Calculated properties

With HSE06, we obtain for substitutional aluminum (Al_Ga) with additional fluorine near the a-Al$_{2}$O$_{3}$/a-InGaZnO$_{4}$ heterointerface (0.4 Å deep in a-InGaZnO$_{4}$, measured from interface 1) (remark: one site in one model) a M$_{tot}$ (spin) for charge state +2 of 1 μB and a largest atomic Hirshfeld spin population, on O, charge state +2 of 0.53 μB.
Calculations on an O dangling bond (backed by one Al) with F in place of the O near the interface of amorphous Al2O3 on monolayer MoS2 (0.3 Å deep in a-Al$_{2}$O$_{3}$, measured from interface 2) with HSE06+D3(BJ) (remark: one site in one model) yield a M$_{tot}$ (spin) for charge state 0 of 0.00 μB, a closest-neighbor bond length of the F atom, to Al, charge state 0 of 1.661 Å and a q$_{IAO}$(F), charge state 0 of -0.60 e.